Formula; Space group; System; Functional; Remark; Result
o-ZrO₂ (Pca2_1) anion-codoped with N (3.12% of the anion sites) and Cl (3.12% of the anion sites); -; stress-free, Zr32O60N2Cl2 cell; r2SCAN+rVV10; -; "mean Born effective charge of Zr 5.35 e; mean Born effective charge of O -2.70 e; mean Born effective charge of N -3.28 e; mean Born effective charge of Cl -1.20 e"
interstitial H in amorphous In-W oxide (In:W = 5:1); -; -; r2SCAN + transition-state theory; "a learned potential made the glass; the activation energy is too high, to judge by measurements on In-Ga-Zn oxides"; standard deviation over samples of the activation energy of the defect's diffusivity (charge +1, 100 to 400 °C) 0.22 eV
2×1-reconstructed Si(100) slab with both atoms of every dimer singly F-terminated; -; Hf atom (bonded to 3 N and 5 C, and to F of the surface) of intact adsorbed HfCp(NMe2)3, coverage 0.85 per nm²; r2SCAN+rVV10; "partly dissociated, with a bond stretched by over 18%; at best metastable, as a reacted form is lower"; "shortest bond length Hf-N 2.00 Å; longest bond length Hf-N 2.44 Å; shortest bond length Hf-C 2.48 Å; longest bond length Hf-C 2.55 Å; bond length Hf-F (to the surface) 2.28 Å; height above the adsorbate-free surface's top heavy atom 2.2 Å"
rhombohedral barium titanate; -; lanthanum substituting for barium; hybrid DFT (HSE06); "not converged with the cell's size; this method missed its lab check on levels"; "zero phonon line (hole capture at charge 0) 3.67 eV; relaxation energy (hole capture at charge 0) 1.09 eV; mean phonon energy (hole capture at charge 0) 74 meV; lower bound on the Huang Rhys factor (hole capture at charge 0) 14.9; classical barrier to nonradiative capture (hole capture at charge 0) 1.52 eV; emission peak if radiative (hole capture at charge 0) 2.58 eV"
SiO₂(101) (α-cristobalite, 4.9 single silanols/nm²); -; "band of the Si-O stretch of OH bonded to Si (mixed with the bend of OH bonded to Si; motion of the slab's own bonds; 6 modes per cell) at the reacting site before the step O-H* + SiMe2(NMe2)2 → O-SiMe2(NMe2)* + HNMe2, 1.6 nm² cell"; r2SCAN+rVV10; -; "mean length of the stretching bonds 1.630 Å; Cartesian force constant between the bond's two atoms (along the bond) 26.3 eV/Å²; share of the named motion in the band 55 %"
TiSi2; Cmcm; Ca on Si's site, the lowest of the inequivalent sites; optB86b-vdW on r2SCAN geometries; not checked against measurements; solution energy (against bulk Ca and bulk Si) 2.39 eV
amorphous In-Ga-Zn oxide (In:Ga:Zn = 3:2:1); -; In atom (bonded to 6 O at 2.15 to 2.30 Å), defect-free, quenched sample 8; DFT (r2SCAN); "such values missed their lab check, which had only other elements; a learned potential made the glass"; "quadrupole coupling C_Q of ¹¹⁵In 136 MHz; field-gradient asymmetry η 0.06"
the aqueous cleavage of the Si-H bond of SiH-H on an edge of a ten-atom cage cut from silicon and capped with H, as on a (100) face (a cluster model of silicon) by acid hydrolysis with H3O⁺; -; 3 further explicit waters, etchant at 1 mol/L, direct path with no adduct; B3LYP-D4/C-PCM; "this method missed its lab check; probably too high, as the hydronium must stay beside the bond"; Gibbs energy rise at 25 °C (between the two points that set ωB97M-V's barrier) 147.9 kJ/mol
a free-standing (01-11) film of 6 cation layers cut from hexagonal (P-3m1) La2O3; -; indexed on a 3.9 × 3.9 × 6.1 Å cell, 2×1 cell, with 3 NH3 taken up on each face per 55 Å² cell; r2SCAN+rVV10; "not checked against measurements; some molecules are loosely bound and turn easily; sensitive to the arrangement of H"; "magnitude of the difference between its faces' vacuum levels 0.00 eV; change in ionisation energy from the bare film (from the bulk band edge, mean of both faces) -0.81 eV"
aqueous oxidation of the Si-Sb bond of SiH2(OH)-SbH2 (a cluster model of antimony-doped silicon) by H2O2 with HF; -; 3 further explicit waters, etchant at 1 mol/L, its parts already together, one-step oxidation; ωB97M-V/SMD//B3LYP-D4; "this method missed its lab check; the change with temperature is unreliable"; "Gibbs energy barrier at 80 °C (largest rise from the reactants or any minimum reached first) 101.9 kJ/mol; log10 of the Eyring rate per bond in s⁻¹ (80 °C, 1 mol/L of preassociated etchant) -2.2"
iridium; Fm3̄m; off-center F_Ir paired with off-center O_Ir, 108-site supercell, 2.36 Å apart, on lattice sites 2.72 Å apart, sharing no host neighbours, F beside 3 Ir, O beside 2 Ir; DFT (r2SCAN); "this method missed its lab check on indium's pairs in Cu and Ag; may include binding to the vacancies beside the guests; the interaction reaches far, so further shells and periodic images may matter"; binding energy (positive if they attract) 0.555 eV
the reaction SiF2* → SiF* + F* on Mo/Si-terminated tetragonal MoSi2(110); -; -; optB88-vdW//rev-vdW-DF2; not checked against measurements; reaction energy (each species adsorbed separately) 0.44 eV
gaseous IrCp(vtms); -; name: (cyclopentadienyl)(vinyltrimethylsilane)iridium; binary-encounter-Bethe (BEB) theory on Hartree-Fock orbitals with an ωB97M-V threshold; not checked against measurements; "peak total electron-impact ionization cross section 34.2 Å²; electron energy at the peak of the ionization cross section 72 eV"
gaseous V(NHMe)4; -; name: tetrakis(methylamido)vanadium; ωB97M-V//ωB97X-D3(BJ); -; "V 3d share of the orbital emptied by vertical ionization 91 %; H 1s share of the orbital emptied by vertical ionization 4 %; root-mean-square radius of the orbital emptied by vertical ionization 1.1 Å"
amorphous-state ZrF₄; -; reaction Zr(NMe2)* + F* + Ga(NMe2)3(g) → Zr(NMe2)2* + GaF(NMe2)2(g) at a top Zr atom (originally bonded to 6 F), 1.39 nm² cell; RPBE//r2SCAN+rVV10; "not checked against measurements; a state may be metastable; one site of one small amorphous model"; reaction energy of the ligand's uptake 1.05 eV
hafnium oxide; Pca2₁; oxygen vacancy defect next to yttrium substituting for hafnium, in its lowest form at each charge; hybrid DFT (HSE06); "the supercell may bias an open shell's anisotropy; not checked against measurements"; "transition level above the valence band top at a hydrostatic volume change of -1.5% (+1/0) 3.867 eV; transition level above the valence band top at a hydrostatic volume change of +1.5% (+1/0) 3.910 eV; transition level above the valence band top at -2% biaxial strain in the (001) plane (+1/0) 3.871 eV; transition level above the valence band top at +2% biaxial strain in the (001) plane (+1/0) 3.901 eV; transition level above the valence band top at -1% strain under uniaxial stress along [100] (+1/0) 3.870 eV; transition level above the valence band top at +1% strain under uniaxial stress along [100] (+1/0) 3.907 eV"